[HSE06] RbMnVBr6 (P312): maximum local spin moment = 4.558 μ_B
[r²SCAN] Zr₄ScN₅(1 1 0) surface (I4/m, tetragonal), 10.1 Å film: work function φ = 2.31 eV
[r²SCAN] NbV2Mo (P4/mmm), (110) surface, 4.3 Å film: surface energy γ = 2.59 J/m²
[HSE06] Ni₈Co₃(1 0 0) surface (C2/m, monoclinic), 7.5 Å film: electronic density of states near the Fermi level (within about 0.2 eV) = 0.167 states/eV per atom, spin polarization P close to the Fermi level = 38.80 %, maximum local spin moment = 2.304 μ_B
[r²SCAN] Cd4HgS3Te2 (Cm), (010) surface, 4.3 Å film: CBM depth below vacuum = 3.55 eV
[HSE06] Al₂Ru (I4/mmm, tetragonal), Na on the Ru site, 1 in 9: energy of substitution = 5.43 eV
[rVV10] Sb2SSeTe (C2/m), sheet, 3 layers (remark: doubtful: the gap is so narrow that the bands may be crossed or inverted): computed min. direct gap = 0.117 eV
[HSE06] Sc4AgCu2Ga (R-3m), Pd substituting for Ag, 1 in 4: energy of substitution = -1.65 eV
[PBEsol] VBi₂SbO₈ (I-4, tetragonal): ε(0) = 41.8
[HSE06] Al₆Cu₃Mn(11-20) surface (P3m1, trigonal), 6.1 Å film (remark: doubtful): electronic density of states near the Fermi level (within about 0.2 eV) = 0.259 states/eV per atom, spin polarization P close to the Fermi level = -34.87 %
[r²SCAN] TiAg₂MgS₄ (I-4, tetragonal), As on the S site, 1 in 16: energy of substitution = 2.53 eV
[HSE06] Fe₃B₂(1 0 1) surface (P4/mbm, tetragonal), 7.5 Å film: computed bandgap = 0.00 eV
[PET-MAD-S 1.6 (machine-learned potential)] Ag2BiSbF8 (I4/mmm) (remark: doubtful: the cell and its end members may not have kept one structure): mixing energy relative to AgBiF₄ and AgSbF₄ in the P4/mmm structure = 1.212 meV per atom
[PBEsol] PdCoV₂(1 1 0) surface (P4/mmm, tetragonal), 3.7 Å film: work function φ = 4.54 eV
[r2SCAN+rVV10] ordered Ta₀.₂₅Nb₀.₇₅S₂ (R3m, rhombohedral) (remark: doubtful: the cells may differ in a second way, such as a distortion that only some of them made, so their differences needn't come from the stated change): electronic density of states near the Fermi level (within about 0.4 eV) = 0.605 states/eV per atom
[rVV10] InAt₃ (C2/m, monoclinic), 2D form, 1 layer: CBM depth below vacuum = 4.80 eV
[PBEsol] Ga₂Au₂Y (Cmme, orthorhombic), Si on the Ga site (4-fold site), 1 in 12: energy of substitution = 0.23 eV
[r²SCAN] ZnAg₂SiO₄(1 0 0) surface (I-4, tetragonal), 12.4 Å film: CBM depth below vacuum = 5.46 eV
[HSE06] Ta₂Ge (I4/mcm, tetragonal), neutral vacant Ge site, 24-atom cell: electronic density of states near the Fermi level (within about 0.4 eV) = 0.484 states/eV per atom
[PBEsol] CuHfSc, film with its surfaces parallel to the (100) planes, about 8 Å thick, with Au for the outermost Cu: work function φ = 3.57 eV
[WC] Ga₃Zn₈Sr₃ (C2/m, monoclinic), neutral vacant Zn site (6-fold site), 28-atom cell: electronic density of states near the Fermi level (within about 0.4 eV) = 0.414 states/eV per atom
[GAM] CoV₈(1 1 0) surface (I4/mmm, tetragonal), 18.5 Å film: work function φ = 4.64 eV
[r²SCAN] six-layer hexagonal barium ruthenium trioxide: ΔEf = -2.01 eV/atom
[PBEsol] zinc blende gallium mononitride, neutral vacant Ga site, 32-atom cell, Ga-rich: formation enthalpy = 7.49 eV